1. layered hexagonal (held flat) ZnO with Li on 16.7% of the cation sites and Y on 16.7% of the cation sites, stress-free, one quasi-random Zn32Li8Y8O48 cell: DFT (r2SCAN) (remark: not checked against measurements) lattice parameter a 3.497 Å, lattice parameter c 4.543 Å
2. rutile cell of 8 TiO$_2$ formula units with 2 Ti replaced with Al and 1 O atom removed, lowest arrangement found, (110) film strained 50% of the way to the lattice of MoO2, space group Cm, the ideal rutile cell's axes a ≤ b: DFT (LDA) (remark: not checked against measurements; the film keeps a shear from its dopants' order) lattice parameter a 4.595 Å, lattice parameter b 4.595 Å, c 2.843 Å
3. Be/Hf co-doped zinc-blende AlN (12.5% Be and 12.5% Hf, as fractions of cation sites), stress-free, one quasi-random Al36Be6Hf6N48 cell: DFT (PBEsol) (remark: not checked against measurements) lattice parameter a 4.403 Å
4. RP-phase Sr$_4$Ti$_3$O$_{10}$ with 4 Ba_Sr per 2 f.u., lowest arrangement found, stress-free, space group Fmm2, the ideal Ruddlesden-Popper cell's axes a ≤ b: r2SCAN+rVV10 (remark: not checked against measurements) lattice parameter a 3.956 Å, lattice parameter b 3.956 Å, c 28.403 Å, formula-unit volume 222.23 Å3, ⟨B–X–B⟩ angle (B = octahedral cation, X = bridging anion) 177.1 °
5. Ga+Gd co-substituted rocksalt AlN (cation-site fractions: 16.7% Ga, 16.7% Gd), stress-free, one quasi-random Al32Ga8Gd8N48 cell: r2SCAN+rVV10 (remark: not checked against measurements) lattice parameter a 4.285 Å
6. Li/Zr co-doped zinc-blende GaN (8.33% Li and 16.7% Zr, as fractions of cation sites), stress-free, one quasi-random Ga36Zr8Li4N48 cell: DFT (LDA) (remark: not checked against measurements) lattice parameter a 4.542 Å
7. layered hexagonal AlN alloyed with B and Gd (12.5% and 12.5% of the cation sublattice, respectively), flat layers imposed, stress-free, one quasi-random Al36B6Gd6N48 cell: r2SCAN+rVV10 (remark: not checked against measurements) lattice parameter a 3.377 Å, lattice parameter c 4.315 Å
8. ZrO$_2$:Ce in the polar orthorhombic phase at 12.5% cation substitution, the dopants filling adjacent (100) cation planes in turn, stress-free, Zr28Ce4O64 cell: hybrid DFT (HSE06) (remark: not checked against measurements) lattice parameter a 5.308 Å, lattice constant b 5.107 Å, lattice parameter c 5.130 Å
9. wurtzite GaN co-doped with Ca (16.7% of cation sites) and Zr (16.7% of cation sites), (0001) film at +2% biaxial strain, one quasi-random Ga32Ca8Zr8N48 cell: r2SCAN+rVV10 (remark: not checked against measurements) lattice parameter a 3.423 Å, lattice parameter c 5.179 Å
10. Zn/Ti co-doped zinc-blende Al$_{0.67}$Sc$_{0.33}$N (8.33% Zn and 8.33% Ti, as fractions of cation sites), stress-free, one quasi-random Al24Sc16Ti4Zn4N48 cell: DFT (r2SCAN) (remark: not checked against measurements) lattice parameter a 4.574 Å
11. In/Lu co-doped zinc-blende AlN (4.17% In and 4.17% Lu, as fractions of cation sites), stress-free, one quasi-random Al44In2Lu2N48 cell: DFT (r2SCAN) (remark: not checked against measurements) lattice parameter a 4.426 Å
12. AlN in the zinc blende structure with calcium occupying 6.25% of the cation sites and compensating vacancies at 2.08% of the nitrogen sites, stress-free, one quasi-random Al45Ca3N47 cell: DFT (r2SCAN) (remark: not checked against measurements) lattice parameter a 4.421 Å
13. Hf$_{0.5}$Zr$_{0.5}$O$_2$ in the polar orthorhombic (Pca2₁) phase with anion-site N (3.12%) and compensating vacancies on 1.56% of the O sites, (111) film at 0% biaxial strain, one quasi-random Hf16Zr16O61N2 cell: r2SCAN+rVV10 (remark: not checked against measurements) lattice parameter a 5.255 Å, lattice constant b 5.043 Å, lattice parameter c 5.081 Å
14. layered hexagonal Al$_{0.75}$Sc$_{0.25}$N alloyed with Ca and Si (4.17% and 4.17% of the cation sublattice, respectively), flat layers imposed, stress-free, one quasi-random Al32Sc12Si2Ca2N48 cell: r2SCAN+rVV10 (remark: not checked against measurements) lattice parameter a 3.419 Å, lattice parameter c 4.267 Å
15. zinc blende Zn0.67Mg0.33O with Ca on 4.17% of the cation sites, stress-free, one quasi-random Zn30Mg16Ca2O48 cell: DFT (LDA) (remark: not checked against measurements) lattice parameter a 4.520 Å
16. wurtzite GaN co-doped with Mg (12.5% of cation sites) and Sn (12.5% of cation sites), stress-free, one quasi-random Ga36Mg6Sn6N48 cell: DFT (LDA) (remark: not checked against measurements) lattice parameter a 3.217 Å, lattice parameter c 5.209 Å
17. perovskite-phase KTaO$_3$ with Nb occupying 6 of the Ta sites in 8 formula units, one quasi-random cell, stress-free, space group Cm, pseudocubic axes a ≤ b ≤ c: DFT (LDA) (remark: not checked against measurements; one mode may be slightly unstable) lattice parameter a 3.959 Å, lattice parameter b 3.959 Å, c 3.967 Å, formula-unit volume 62.17 Å3, ⟨B–X–B⟩ angle (B = octahedral cation, X = bridging anion) 174.9 °
18. zinc blende ZnO with Li on 4.17% of the cation sites and Y on 4.17% of the cation sites, stress-free, one quasi-random Zn44Li2Y2O48 cell: DFT (PBEsol) (remark: not checked against measurements) lattice parameter a 4.568 Å
19. rocksalt BaO with 1 Ba replaced by Ca in a supercell of 16 formula units, stress-free, space group R3m, pseudocubic axes a ≤ b ≤ c: r2SCAN+rVV10 (remark: not checked against measurements) lattice parameter a 5.482 Å, lattice parameter b 5.482 Å, c 5.482 Å, formula-unit volume 41.19 Å3
20. Ga+Lu co-substituted rocksalt AlN (cation-site fractions: 4.17% Ga, 4.17% Lu), stress-free, one quasi-random Al44Ga2Lu2N48 cell: DFT (LDA) (remark: not checked against measurements) lattice parameter a 4.058 Å
21. polar orthorhombic (Pca21) Hf0.5Zr0.5O2 with Y on 12.5% of the cation sites and Mo on 6.25% of the cation sites, stress-free, one quasi-random Hf13Zr13Y4Mo2O64 cell: DFT (PBEsol) (remark: not checked against measurements) lattice parameter a 5.279 Å, lattice constant b 5.068 Å, lattice parameter c 5.087 Å
22. h-BN-like GaN with 16.7% In substitution on the cation sublattice, layers constrained to be planar, clamped to the wurtzite phase's (0001) plane at -1% biaxial strain, one quasi-random Ga40In8N48 cell: DFT (LDA) (remark: not checked against measurements) lattice parameter a 3.178 Å, lattice parameter c 5.292 Å